{"formula": "Al(CH3)2Cl/Al3Ta(110) (Al termination, N(CH3)2 precoverage 3.6 nm⁻²)", "case": "1.4 nm² cell", "xc": "optB88-vdW//rev-vdW-DF2", "remark": "the same calculation in rev-vdW-DF2 missed its lab check on clean surfaces", "E_ads (negative if bound) [eV]": -0.71, "ΔΔE_ads vs. clean surface (positive = weaker binding) [eV]": 0.77}
{"formula": "[Ni(NH3)3(H2O)3]³⁺ dissolved in water", "case": "octahedral, doublet", "xc": "B3LYP-D4/C-PCM with 12 explicit outer waters", "⟨r(Ni–NH₃)⟩ [Å]": 1.936, "Ni–water bond distance (avg.) [Å]": 2.094, "number of H-bonds donated by the solute to the outer waters": 12, "count of accepted hydrogen bonds from outer-sphere water": 2}
{"formula": "reaction Ti(CH3)Cl3* + H* → Ti(CH3)Cl2* + HCl* on Al-terminated Al3Ti(110)", "xc": "rev-vdW-DF2", "remark": "this method puts whole depositions too far uphill", "reaction energy with each species adsorbed separately [eV]": 1.72}
{"formula": "amorphous In-Ga-Zn oxide (In:Ga:Zn = 1:4:1)", "case": "Ga atom (neighbours O at 1.86, 1.87 and 1.90 Å; H at 1.55 Å; nearest metal Zn at 2.96 Å; 1.55 Å from the defect) at an O vacancy holding one H (charge +1; as H on metal; the missing O was bonded to 1 In and 3 Ga; nearest metals Ga at 1.9 Å, Ga at 2.1 Å, Ga at 2.5 Å, In at 2.5 Å and Ga at 3.2 Å)", "xc": "r2SCAN", "remark": "not checked against measurements; a learned potential made the glass; without the cell's charged background, about 0.2 eV higher per unit of positive charge; with the core hole its sign may differ", "initial-state ΔBE(Ga 1s) vs. the Ga mean in the defect-free film [eV]": 0.50, "Ga 1s binding energy shift without final-state effects, relative to the same atom in the absence of the defect [eV]": 0.14}
{"formula": "SiHI2 adsorbed on Si-terminated MnP-type RhSi(011) (axes b < a < c) precovered with 4.4 PF3 per nm²", "case": "1.58 nm² cell", "xc": "rev-vdW-DF2", "remark": "this method missed its lab check on clean surfaces; an adsorbed state may be short-lived", "ΔΔE_ads vs. clean surface (positive = weaker binding) [eV]": 1.65}
{"formula": "Co at the coherent interface of Ir(111) with Ru(0001)", "case": "one solute atom per 0.77 nm², matched at 1:1 surface cells, rotated by 0°, Ru strained by 0.5% and 0.5%", "xc": "PBEsol", "remark": "the same calculation in r2SCAN missed its lab check; an idealized interface, with no sites tried inside the Ru; the conductor would break within itself first", "Rice-Wang ΔW_sep per solute, solute retained on the cleaved Ir surface (< 0 embrittling) [eV]": -0.18}
{"formula": "amorphous In-Ga-Zn oxide (In:Ga:Zn = 5:1:3)", "case": "Zn atom (bonded to 5 O; 3.07 Å from the defect) at interstitial H (charge +1; as a hydroxyl; nearest metals Zn at 2.4 Å, Zn at 2.5 Å, Zn at 2.5 Å, In at 2.6 Å and In at 2.7 Å)", "xc": "LAK on r²SCAN geometries", "remark": "such values missed their lab check; a learned potential made the glass; the structure isn't a minimum in HSE06; includes a lasting rearrangement of the glass", "⁶⁷Zn quadrupole coupling C_Q (eQV_zz/h) [MHz]": 14.0}
{"formula": "amorphous oxide of Ga and Zn in the atomic ratio 5:1", "case": "Zn atom (bonded to 4 O; 3.79 Å from the defect) at an O vacancy (charge +2; the missing O was bonded to 3 Ga; nearest metals Ga at 1.7 Å, Ga at 2.4 Å, Ga at 2.7 Å, Ga at 2.9 Å and Ga at 3.2 Å)", "xc": "HSE06 on r²SCAN geometries", "remark": "such values missed their lab check; a learned potential made the glass", "⁶⁷Zn quadrupole coupling C_Q (eQV_zz/h) [MHz]": 18.0}
{"formula": "hexagonal boron nitride", "case": "defect pair of a substitutional C impurity at the B site and a substitutional Mg impurity at the B site (C_B–Mg_B), at the measured lattice, charge 0", "xc": "r2SCAN", "Bader charge of one B atom 4.2 Å from the defect center [e]": 2.22}
{"formula": "WF6* + SiH3* → WF5* + SiH3F* on W(110)", "xc": "r²SCAN+rVV10//rev-vdW-DF2", "remark": "this method puts whole depositions too far uphill; an adsorbed state has a lower form, perhaps behind a barrier", "reaction energy with each species adsorbed separately [eV]": -2.50}
{"formula": "amorphous oxide of Ga and Zn in the atomic ratio 1:2", "case": "Zn atom (neighbours O at 1.98, 2.09 and 2.10 Å; H at 1.75 Å; nearest metal Ga at 2.74 Å; 1.68 Å from the defect) at an O vacancy holding one H (charge 0; as H on metal; the missing O was bonded to 2 Ga and 1 Zn; nearest metals Zn at 1.7 Å, Ga at 2.1 Å, Ga at 2.1 Å, Ga at 3.4 Å and Zn at 3.4 Å)", "xc": "HSE06 on r²SCAN geometries", "remark": "not checked against measurements; a learned potential made the glass; it may ionize in a larger cell; the isotropic part lacks core polarization; this form is never the stable one in HSE06", "contact hyperfine coupling to the Zn-67 nucleus [MHz]": 47.8, "⁶⁷Zn hyperfine tensor eigenvalue closest to zero [MHz]": 42.4, "⁶⁷Zn hyperfine principal value (intermediate in magnitude) [MHz]": 44.5, "principal value of A(⁶⁷Zn) with the largest magnitude [MHz]": 56.6}
{"formula": "gaseous RhCp(NCMe)", "case": "name: (acetonitrile)(cyclopentadienyl)rhodium", "xc": "ωB97M-V without VV10//ωB97X-D3(BJ)", "remark": "not checked against measurements", "orientationally averaged static electronic polarizability [Å3]": 17.8}
{"formula": "Mn_Co at the Si-terminated CoSi2(111)/Si-terminated 3C-SiC(111) coincidence interface", "case": "one solute atom per 1.10 nm², matched at 9:13 surface cells, rotated by 13.9°, SiC strained by 1.5% and 1.5%", "xc": "r2SCAN", "remark": "this method missed its lab check; an idealized interface, with no sites tried inside the SiC; includes a transfer of charge that parted faces wouldn't have", "Rice-Wang change in cleavage work per impurity atom (negative when embrittling), impurity left on the SiC side of the cleaved interface [eV]": 0.48, "change in Griffith work of interfacial separation due to the solute, per unit area, solute on the SiC free surface after cleavage [J/m²]": 0.07}
{"formula": "amorphous InGaZnO_x (In/Ga/Zn molar ratio 3/2/1)", "case": "Ga atom (bonded to 5 O at 1.86 to 2.05 Å), defect-free, quenched sample 4", "xc": "r2SCAN", "remark": "such values missed their lab check; a learned potential made the glass", "C_Q (e²qQ/h) of ⁷¹Ga [MHz]": -20.4, "EFG asymmetry parameter η": 0.17}
{"formula": "additional S atom in a-Ti35Al15N50", "case": "mean over cells", "xc": "r2SCAN", "remark": "not checked against measurements; a site's energy may be too low, if the glass itself settled; the glass itself settled at a saddle, which makes this unsure; a most stable site has a host atom moved to another place, and a lower one may have been missed; an unconverged hop may be higher; the glass itself settled at a site, which makes this unsure; one hop may have a higher saddle; a learned potential made the glass", "ΔZPE of the diffusion activation energy [eV]": -0.01}
{"formula": "bimolecular gas-phase exchange WBr5 + SiH(CH3)3 → WHBr4 + SiBr(CH3)3", "xc": "ωB97X-D3(BJ)", "reaction entropy change ΔS at 298 K and a pressure of 1 bar [J/(mol K)]": 9.2, "ΣZPE(products) − ΣZPE(reactants) [kJ/mol]": 1.1}